Simulation summary

## Sr (0001) on a BP (111)B substrate
r2SCAN+rVV10 with HSE06 band edges results
remark: this method failed a lab check: a barrier's change between two metals on one substrate
electron barrier: 0.220 eV
hole barrier: 1.73 eV